Simulation summary

- ordered Ga0.25In0.5Al0.25N (No. 139): GGA-PBEsol V/N 11 Å³/atom
- lanthanum iron aluminum oxide La2FeAlO6 (No. 12), (001) biaxial strain, ε = +1%: GGA-PBEsol (remark: doubtful) hole effective mass (harmonic mean over directions) 1.693 m0
- Lu9Al3SO2 (No. 164): GGA-PBEsol frequency of the lowest Γ-point optical mode (negative values denote imaginary frequencies) 35.00 cm^-1
- MnNi2Ga3 (P4/mmm), on the lattice of MnNi2Al3: r2SCAN meta-GGA single-crystal elastic constant C33 170.6 GPa, single-crystal elastic constant C44 95.98 GPa, max. atomic spin moment ms 3.332 μ_B, Poisson's ratio (Voigt–Reuss–Hill average) 0.342, polycrystalline longitudinal elastic wave velocity vl 5.008 km/s, isotropic aggregate VS 2.451 km/s